Calculated properties

At the DFT-PBEsol level, Li₂BeSiTe₄ (No. 82) shows an elastic constant C13 of 29.08 GPa, an elastic constant C33 of 41.56 GPa, an elastic constant C44 of 22.06 GPa, a ν (Hill average) of 0.314, a polycrystalline P-wave velocity of 3.442 km s⁻¹ and a transverse sound velocity vt of the polycrystalline aggregate of 1.792 km s⁻¹. At the r2SCAN+rVV10 level, Ir₂CuZn (No. 99) shows an elastic constant C13 of 185.9 GPa, an elastic constant C33 of 221.6 GPa, an elastic constant C44 of 125.1 GPa, a ν (Hill average) of 0.303, a polycrystalline P-wave velocity of 4.708 km s⁻¹ and a transverse sound velocity vt of the polycrystalline aggregate of 2.502 km s⁻¹. At the DFT-PBEsol level, SrMg₅As₄ (No. 164) shows an elastic constant C13 of 28.34 GPa, an elastic constant C33 of 91.44 GPa, an elastic constant C44 of 31.83 GPa, a ν (Hill average) of 0.267, a polycrystalline P-wave velocity of 5.018 km s⁻¹ and a transverse sound velocity vt of the polycrystalline aggregate of 2.828 km s⁻¹. At the DFT-r2SCAN level, Pt₂CuAl (No. 123) shows an elastic constant C13 of 185.1 GPa, an elastic constant C33 of 274.7 GPa, an elastic constant C44 of 111.7 GPa, a ν (Hill average) of 0.317, a polycrystalline P-wave velocity of 4.859 km s⁻¹ and a transverse sound velocity vt of the polycrystalline aggregate of 2.517 km s⁻¹. At the DFT-PBEsol level, BeZn₄STe₄ (No. 82) shows an elastic constant C13 of 44.15 GPa, an elastic constant C33 of 82.07 GPa, an elastic constant C44 of 38.34 GPa, a ν (Hill average) of 0.282, a polycrystalline P-wave velocity of 4.177 km s⁻¹ and a transverse sound velocity vt of the polycrystalline aggregate of 2.300 km s⁻¹. At the DFT-PBEsol level, TiSiC₂ (No. 160) shows an elastic constant C13 of 102.1 GPa, an elastic constant C33 of 372.8 GPa, an elastic constant C44 of 23.44 GPa and a ν (Hill average) of 0.349. According to DFT-PBEsol, Cs₃RbSe₂ (No. 115) has an elastic constant C13 of 9.20 GPa, an elastic constant C33 of 23.67 GPa, an elastic constant C44 of 4.70 GPa, a ν (Hill average) of 0.324, a polycrystalline P-wave velocity of 2.374 km s⁻¹ and a transverse sound velocity vt of the polycrystalline aggregate of 1.210 km s⁻¹. At the HSE06+D3(BJ) level, Ga₄TeSeS₂ (No. 160) shows an elastic constant C13 of 13.89 GPa, an elastic constant C33 of 45.59 GPa, an elastic constant C44 of 12.57 GPa and a ν (Hill average) of 0.244.